Computed values

At the optB86b-vdW on r2SCAN geometries level, a neutral Al vacancy in Al in Fm-3m (remark: not checked against measurements) shows a formation energy of 0.52 eV.
According to r2SCAN molecular dynamics, the recoil ejection of W from the surface of bare WC(0001), ending in W (single trajectory, topmost W bonded to 3 C atoms of the slab and given 13.21 eV of kinetic energy along the outward normal, 0.88 nm² supercell, T = 0 K) has a force pulling the W back (at 173.84 fs) of 1.11 eV/Å, a force pulling the W back (at 231.03 fs) of 0.44 eV/Å and a force pulling the W back (at 303.81 fs) of 0.24 eV/Å.
According to HSE06 hybrid DFT, a complex of a substitutional carbon impurity at the silicon site and a substitutional hafnium impurity at the silicon site in α-quartz silica in P3<sub>2</sub>21, no. 154 (charge +1, spin 1/2, about C1 symmetry, nucleus: Si with 4 O at 1.59 to 1.68 Å, 1.68 Å from the atom with the most spin) has a net spin on the atom (in its Voronoi cell) of -0.007 electrons, a net s spin on the atom (in its PAW sphere) of -0.004 electrons, a net p spin on the atom (in its PAW sphere) of -0.010 electrons and a net d spin on the atom (in its PAW sphere) of 0.001 electrons.
At the r2SCAN on HSE06 geometries level, a substitutional cobalt impurity at the titanium site in anatase titanium dioxide in I4<sub>1</sub>/amd, no. 141 (charge -1, spin 2, about Cs symmetry, nucleus: Co with 6 O at 1.88 to 2.09 Å, part of the defect and with the most spin) (remark: not checked against measurements) shows a quadrupole coupling eQVzz/h of ⁵⁹Co of 180 MHz.
At the rev-vdW-DF2 with HSE06 band edges level, a substitutional palladium impurity at the germanium site in quartz-type germanium dioxide (each chemical potential set to the energy per atom of the pure element) (remark: not checked against measurements) shows a formation energy with Fermi level in mid gap of 6.73 eV and a most stable charge with Fermi level in mid gap of 0.00 e.
At the r2SCAN+rVV10 level, the band of the rock of CH3 bonded to N (mixed with the antisymmetric deformation of CH3 bonded to N; the highest in wavenumber of 4 such; 3 modes per cell) at the reacting site after the step Hf(NMe2)4 → Hf(NMe2)3* + NMe2* on clean Ir(111) surface (slab model with a cell area of 1.0 nm²) (remark: such values missed their lab check in r2SCAN+rVV10; the product may have lower forms) shows a harmonic wavenumber of the band's lowest mode of 1232 cm-1 and a harmonic wavenumber of the band's highest mode of 1269 cm-1.
At the harmonic transition-state theory on rev-vdW-DF2 level, the reaction NH3* + O* → NH2* + OH* on Al-terminated Ni2Al3(10-11) (remark: this method missed its lab check on barriers) shows a log10 of the forward rate constant in s⁻¹ (200 °C, per site at unit coverages) of 8.9, a log10 of the forward rate constant in s⁻¹ (300 °C, per site at unit coverages) of 9.4, a log10 of the forward rate constant in s⁻¹ (400 °C, per site at unit coverages) of 9.8 and a log10 of the backward rate constant in s⁻¹ (300 °C, per site at unit coverages) of 8.6.
According to transition-state theory on r2SCAN+rVV10, the reaction N-H* + InMe3 → N-InMe2* + CH4 (first ligand exchange) on θ-TaN(0001) terminated by a full layer of NH at the sites of the next N layer (0.89 nm² simulation cell) (remark: this method missed its lab check on barriers; a structure isn't fully relaxed; its electronic state is in doubt) has a log10 of the rate constant of crossing the barrier in s⁻¹ (from the adsorbed state, 100 °C) of 2.2, a log10 of the rate constant of crossing the barrier in s⁻¹ (from the adsorbed state, 200 °C) of 4.4, a log10 of the rate constant of crossing the barrier in s⁻¹ (from the adsorbed state, 300 °C) of 5.9 and a log10 of the rate constant of crossing the barrier in s⁻¹ (from the adsorbed state, 400 °C) of 6.9.
According to r2SCAN on r2SCAN+rVV10 geometries, an N atom (bonded to 2 C and Ti) of intact adsorbed Ti(NMe2)4 on clean W(110) surface (adsorbed at a surface density of 0.88 × 10¹⁴ per cm²) (remark: at best metastable, as a reacted form is lower; the hole is probably overscreened in this small cell; a charge-transfer final state, so the main line may lie higher) has a Bader charge of N (with the core hole, counting its charge) of -1.18 e and an adsorbate's gain of Bader electrons with the core hole (which overstates the charge transfer) of 0.77.
At the DD-r2SCAN level, Al on N's site in wurtzite AlN in P63mc (net spin 1 μB at charge -1 and 0 μB at charge -2) shows a transition level above valence band (-1/-2) of 5.28 eV and a transition level below conduction band (-1/-2) of 1.37 eV.
According to HSE06 hybrid DFT, Sc on Si's site next to Si on C's site in 4H-SiC in P63mc (4H polytype, charge 0, spin 1/2, on the quasi-cubic site of C and the quasi-cubic site of Si, about C3v symmetry, nucleus: C with 3 Si at 1.82 to 1.86 Å and 1 Sc at 2.07 Å, 3.22 Å from the atom with the most spin, mean of 3 alike) has an isotropic ¹³C hyperfine coupling a of 7.41 MHz, an axial ¹³C hyperfine coupling b (A∥ = a + 2b) of 3.15 MHz, a net spin on the atom (in its Voronoi cell) of 0.029 electrons, a net s spin on the atom (in its PAW sphere) of 0.001 electrons and a net p spin on the atom (in its PAW sphere) of 0.014 electrons.
At the r2SCAN+rVV10//rev-vdW-DF2 level, Al(N(CH<sub>3</sub>)<sub>2</sub>)2Cl* → Al(N(CH<sub>3</sub>)<sub>2</sub>)2* + Cl* on the Al/Cu-terminated η2-CuAl(001) surface (axis setting b < c < a) (remark: the same calculation in rev-vdW-DF2 missed its lab check) shows an activation barrier from the adsorbed reactant of 0.96 eV and an energy of the transition state relative to the gas-phase reactant of -2.41 eV.
At the ωB97M-V//r2SCAN+rVV10 level, the reaction Zr(OH)4* → Zr vacancy + Zr(OH)4(g) at a top Zr atom (originally bonded to 6 F; already out on the surface, 6.4 Å from its lattice site) on fluorinated (-111) surface of monoclinic ZrO<sub>2</sub> with 18.0 F atoms per nm² (restructured surface, 1.33 nm² supercell) (remark: not checked against measurements; a state may be metastable; the surface has many rebuilt forms, and lower ones may exist; the surface is metastable, as it has a lower form) shows a desorption energy of the etch product of 4.01 eV.
At the HSE06 hybrid DFT level, a regular O atom (as a self-trapping site) near the interface of SiO2 on the polar faces of 4H-SiC (model 3) (1.1 Å into the amorphous SiO2 from interface 1, the Si face, (0001), of 4H-SiC against SiO2, at a site bonded to 2 Si) (remark: one site in one model; shallow levels aren't counted) shows a stable charge across the gap of 4H-SiC of 0.00 e.
According to PBEsol ΔSCF on HSE06 geometries, an O atom (bonded to 3 Zr at 2.12 to 2.25 Å; 2.8 Å from the defect's centre; 4.2 Å into the amorphous ZrO2 from the interface) at an O vacancy (charge 0; 5.5 Å into the amorphous ZrO2 from the interface) in a stack of ZrO<sub>2</sub> on Al<sub>2</sub>O<sub>3</sub> (both amorphous) (remark: atoms' shifts narrowly missed their lab check; one small model of the interface) has a core-level O 1s binding-energy shift (relative to the same atom without the defect) of -0.28 eV, an initial-state part of the O 1s shift (relative to the same atom without the defect) of -0.28 eV and a final-state (screening) part of the O 1s shift (relative to the same atom without the defect) of 0.00 eV.
At the r2SCAN+rVV10 level, initially bare β-Si3N4(10-10), after adsorbing 13.6 H per nm² (1.32 nm² cell) (remark: a rebuilt layer, which a real surface needn't reach; from a provisional projection) shows a mean H-Si ICOHP (added H bonded to 1 Si) of -6.24 eV and a mean H-Si bond order ICOBI (added H bonded to 1 Si) of 0.84.
According to HSE06 on r2SCAN+rVV10 geometries, antipolar orthorhombic (Pbca) ZrO2 with Sr on 3.12% of the cation sites and Ta on 6.25% of the cation sites (stress-free, one quasi-random Zr29Ta2SrO64 cell) (remark: not checked against measurements) has a highest filled level relative to the polar Pca21 phase's (aligned at the anions) of -0.01 eV and a lowest empty level relative to the polar Pca21 phase's (aligned at the anions) of -0.12 eV.
At the r2SCAN meta-GGA level, an O atom (bonded to 4 In; 3.10 Å from the defect) at an O vacancy (charge +2; the missing O was bonded to 3 In; nearest metals In at 2.2 Å, In at 2.3 Å, In at 2.4 Å, In at 3.1 Å and In at 3.2 Å) in In<sub>2</sub>O<sub>3</sub> in the amorphous phase (remark: not checked against measurements; a learned potential made the glass; without the cell's charged background, about 0.2 eV higher per unit of positive charge; with the core hole its sign may differ) shows an initial-state O 1s binding-energy shift (relative to its element's mean in the defect-free film) of 0.48 eV and an initial-state O 1s binding-energy shift (relative to the same atom without the defect) of 0.12 eV.
According to harmonic transition-state theory on rev-vdW-DF2, the Langmuir–Hinshelwood step SiH<sub>4</sub>* + Cl* → SiH<sub>3</sub>* + HCl* on Cl-precovered (8.9 Cl per nm²), Si-terminated Mo<sub>3</sub>Si(110) (periodic surface cell of 1.35 square nanometres) (remark: this method missed its lab check on clean surfaces' barriers; the layer rearranges into a higher form than its reference, and a lower one may exist) has a log10 of the forward rate constant in s⁻¹ (200 °C, per site at unit coverages) of -10.5, a log10 of the forward rate constant in s⁻¹ (300 °C, per site at unit coverages) of -6.9, a log10 of the forward rate constant in s⁻¹ (400 °C, per site at unit coverages) of -4.4 and a log10 of the backward rate constant in s⁻¹ (300 °C, per site at unit coverages) of -2.2.
According to r2SCAN on HSE06 geometries, a complex of a substitutional calcium impurity at the aluminum site and a substitutional hafnium impurity at the aluminum site in alpha-alumina in R-3c, no. 167 (charge +2, spin 1, about C1 symmetry, nucleus: Al with 6 O at 1.79 to 2.20 Å, 2.2 Å from the atom with the most spin) has a quadrupole coupling eQVzz/h of ²⁷Al of -6.68 MHz and a net spin on the atom (in its Voronoi cell) of -0.005 electrons.
At the LAK on r2SCAN geometries level, a Ga atom (neighbours O at 1.84, 1.85, 1.88 and 1.89 Å; nearest metal In at 3.18 Å; 4.6 Å from the defect) at an O vacancy with one H 2.1 Å away (charge 0; as H on metal; the missing O was bonded to 3 Ga; the metals nearest to the vacant site are Ga at 1.7 Å, Ga at 2.2 Å, Ga at 2.4 Å, Ga at 3.2 Å and Ga at 3.4 Å) in amorphous In-Ga oxide (In:Ga = 1:5) (remark: not checked against measurements; a learned potential made the glass; the isotropic part lacks core polarization; this form is never the stable one in HSE06) shows an isotropic ⁶⁹Ga hyperfine coupling of 48.1 MHz, a principal ⁶⁹Ga hyperfine value (smallest in size) of 45.8 MHz, a principal ⁶⁹Ga hyperfine value (middle in size) of 46.5 MHz and a principal ⁶⁹Ga hyperfine value (largest in size) of 52.0 MHz.
According to r2SCAN+rVV10, a free-standing HfO<sub>2</sub> slab (parent phase: monoclinic P21/c, orientation: (-111), cation layers: 6) (H<sub>2</sub>O-covered faces (2 per face), doped with 2 Y on Hf sites and 1 O vacancy per 44 Å² cell, dopants at the film center) (remark: not checked against measurements) has a mean change on doping in the bond vectors of cation layer 1 (counted from the surface, mean of both faces) of 0.06 Å, a mean change on doping in the bond vectors of cation layer 2 (counted from the surface, mean of both faces) of 0.11 Å and a mean change on doping in the bond vectors of cation layer 3 (counted from the surface, mean of both faces) of 0.27 Å.
According to PBEsol ΔSCF on HSE06 geometries, an In atom (bonded to 4 O at 2.14 to 2.44 Å and 1 Ga at 2.71 Å; 1.9 Å from the defect's centre; 0.3 Å into the amorphous In3GaZn2O8 from the interface) at an O vacancy (charge 0; 1.1 Å into the amorphous In3GaZn2O8 from the interface) in a stack of Al<sub>2</sub>O<sub>3</sub> on In<sub>3</sub>GaZn<sub>2</sub>O<sub>8</sub> (both amorphous) (remark: atoms' shifts narrowly missed their lab check; one small model of the interface; includes a wider rearrangement of the stack; atoms move off their sites) has a core-level In 3d binding-energy shift (relative to the mean line inside the amorphous In3GaZn2O8 without the defect) of -0.13 eV, an initial-state part of the In 3d shift (relative to the mean line inside the amorphous In3GaZn2O8 without the defect) of 0.20 eV and a final-state (screening) part of the In 3d shift (relative to the mean line inside the amorphous In3GaZn2O8 without the defect) of -0.33 eV.
At the G₀W₀@r2SCAN + r2SCAN+rVV10 relaxation energies level, Pt on Bi's site in rhombohedral Bi2Te3 in R-3m (remark: spin-orbit coupling matters here, and is left out; less sure for a partly filled d or f shell; a charge may not be stable; not converged with the cell's size; not checked against measurements) shows a transition level above valence band (+1/0) of 0.64 eV and a transition level above valence band (0/-1) of 0.65 eV.